At the optPBE-vdW level, Ta2HfBaO8 (space group #164) shows a hole mass (harmonic mean over directions) of 2.985 m_e. At the r2SCAN meta-GGA level, Al4Ga2LuP7 (space group #44) shows a hole mass (harmonic mean over directions) of 0.528 m_e. At the r2SCAN meta-GGA level, ordered Ag2Si0.5Ge0.5S3 (space group #8) (external pressure of 2 GPa) shows a hole mass (harmonic mean over directions) of 0.963 m_e. At the DFT (PBEsol) level, Ni2SiO4 (space group Fd-3m) (-1.5% uniaxial strain along [111]) (remark: doubtful) shows a hole mass (harmonic mean over directions) of 1.460 m_e. According to DFT-LDA, Ga2Al4Sb3As3 (space group P3m1) has a hole mass (harmonic mean over directions) of 0.167 m_e. At the HLE16 level, o-HfO2 (space group #29) shows a hole mass (harmonic mean over directions) of 2.107 m_e. At the DFT (PBEsol) level, CdPb4S4Te (space group #87) (-0.5% [100] uniaxial strain) (remark: doubtful) shows a hole mass (harmonic mean over directions) of 0.409 m_e. At the DFT (PBEsol) level, YSc2In2N5 (space group R3m) (+1.5% uniaxial strain along [0001]) shows a hole mass (harmonic mean over directions) of 0.411 m_e, an energy relative to the unstrained cell of 2.561 meV/atom and a uniaxial stress, positive in tension of 4.635 GPa. At the r2SCAN meta-GGA level, IrC6N6H3 (space group P-31m) (remark: doubtful) shows a hole mass (harmonic mean over directions) of 2.561 m_e. At the DFT (PBEsol) level, LuCaNaH6 (space group #174) ((11-20)-plane biaxial strain: -0.8%) (remark: doubtful) shows a hole mass (harmonic mean over directions) of 1.529 m_e. At the LMBJ level, ZnBa2O3 (space group #164) shows a hole mass (harmonic mean over directions) of 1.064 m_e. According to AM05, Rh2MnS4 (space group #227) has a hole mass (harmonic mean over directions) of 1.412 m_e and a largest spin moment on one atom of 3.755 μB.